Calculated properties

the gas-phase oxidative addition Rh(EtCp)(CO) + HCl → RhH(EtCp)Cl(CO) was studied in PW6B95-D3(BJ)//ωB97X-D3(BJ) (remark: the same calculation in ωB97M-V missed its lab check on transition metals' reaction enthalpies), where its heat of reaction ΔH at 298 K equals -158.6 kJ mol⁻¹.
the gas-phase reaction AlH2F → AlHF + H was studied in r2SCAN+rVV10//PBE0-D3(BJ) (remark: not checked against measurements), where its ΔH_rxn at 298 K equals 335.5 kJ mol⁻¹.
the gas-phase reaction RuCp(dmpd) + H2 → Ru(dmpd)H + CpH (dmpd: 2,4-dimethylpentadienyl) was studied in ωB97M(2)//PBE0-D3(BJ) (remark: not checked against measurements), where its heat of reaction at 298 K (ΔH, negative if exothermic) equals 328.0 kJ mol⁻¹.
the gas-phase reaction B(tBu)Cl2 → BHCl2 + Me2C=CH2 was studied in ωB97M-V//PBE0-D3(BJ) (remark: not checked against measurements), where its heat of reaction at 298 K (ΔH, negative if exothermic) equals 119.0 kJ mol⁻¹, its reaction Gibbs energy, ΔrG, at T = 298 K and p = 1 bar equals 69 kJ mol⁻¹, its reaction Gibbs energy, ΔrG, at T = 500 K and p = 1 bar equals 35 kJ mol⁻¹ and its reaction Gibbs energy, ΔrG, at T = 700 K and p = 1 bar equals 1 kJ mol⁻¹.
the homogeneous gas reaction in which RuCl4 oxidatively adds H2 to afford RuH2Cl4 was studied in ωB97M-V//ωB97X-D3(BJ) (remark: this method missed its lab check on transition metals' reaction enthalpies; a ground state's spin is unsure; a structure keeps a stray imaginary mode; spin-contaminated; a species has a lower, rearranged form; the bond is only partly broken in the product), where its heat of reaction ΔH at 298 K equals 108.1 kJ mol⁻¹, its molar Gibbs energy change on reaction at 100 °C and a pressure of 1 bar equals 148.2 kJ mol⁻¹, its molar Gibbs energy change on reaction at 200 °C and a pressure of 1 bar equals 158.7 kJ mol⁻¹, its molar Gibbs energy change on reaction at 300 °C and a pressure of 1 bar equals 169.0 kJ mol⁻¹ and its molar Gibbs energy change on reaction at 400 °C and a pressure of 1 bar equals 179.2 kJ mol⁻¹.
the gas-phase ligand-exchange reaction IrCl3 + BH3 → IrHCl2 + BH2Cl was studied in r2SCAN-D4//ωB97X-D3(BJ) (remark: not checked against measurements; strong spin-orbit coupling is left out), where its heat of reaction ΔH at 298 K equals -119.0 kJ mol⁻¹.
the gas-phase abstraction Ru(EtCp)(dmpd) + CH3 → Ru(CH3C(CH2)CHC(CH2)CH2)(EtCp) + CH4 (dmpd: 2,4-dimethylpentadienyl) was studied in ωB97M-V//ωB97X-D3(BJ) (remark: this method missed its lab check on transition metals' reaction enthalpies), where its heat of reaction ΔH at 298 K equals -42.3 kJ mol⁻¹, its molar Gibbs energy change on reaction at 100 °C and a pressure of 1 bar equals -42.1 kJ mol⁻¹, its molar Gibbs energy change on reaction at 200 °C and a pressure of 1 bar equals -41.3 kJ mol⁻¹, its molar Gibbs energy change on reaction at 300 °C and a pressure of 1 bar equals -40.3 kJ mol⁻¹ and its molar Gibbs energy change on reaction at 400 °C and a pressure of 1 bar equals -39.1 kJ mol⁻¹.
Within r2SCAN-D4//PBE0-D3(BJ), the gas-phase reaction CH3N(CH3)CH2CHCH2 → HN(CH3)2 + CH2CCH2 (remark: not checked against measurements) is found to have a ΔH_rxn at 298 K of 110.9 kJ mol⁻¹.
Within PW6B95-D3(BJ)//ωB97X-D3(BJ), the gas-phase reaction Al(CH3CH(CH3)O)(CH3)2 + SiF(OSiH3)3 → Al(CH3)2F + Si(OSiH3)3(OCH(CH3)2) (second reactant: a molecular model of a fluoride; surface modeled: silica) (remark: not checked against measurements; the pair has a much lower bound form, so the molecule may stay on the site instead) is found to have a heat of reaction ΔH at 298 K of -21.2 kJ mol⁻¹.
vapor-phase SiCl2 insertion into a bond of In(CH3)3 producing In(SiCl2CH3)(CH3)2 was studied in r2SCAN-D4//ωB97X-D3(BJ), where its heat of reaction ΔH at 298 K equals -213.8 kJ mol⁻¹.
the gas-phase reaction Hf(MeCp)2Me(OMe) + NH3 → Hf(MeCp)2(NH2)(OMe) + CH4 was studied in ωB97M-V//PBE0-D3(BJ) (remark: not checked against measurements), where its heat of reaction at 298 K (ΔH, negative if exothermic) equals -89.4 kJ mol⁻¹, its reaction Gibbs energy, ΔrG, at T = 298 K and p = 1 bar equals -86 kJ mol⁻¹, its reaction Gibbs energy, ΔrG, at T = 500 K and p = 1 bar equals -84 kJ mol⁻¹ and its reaction Gibbs energy, ΔrG, at T = 700 K and p = 1 bar equals -82 kJ mol⁻¹.
Within PBE0-D3(BJ), the gas-phase reaction Ga(NEtMe)3 + NH3 → Ga(NH2)(NEtMe)2 + HNEtMe (remark: not checked against measurements) is found to have a heat of reaction at 298 K (ΔH, negative if exothermic) of -5.0 kJ mol⁻¹ and a reaction entropy change at 298 K, 1 bar of 45 J/(mol K).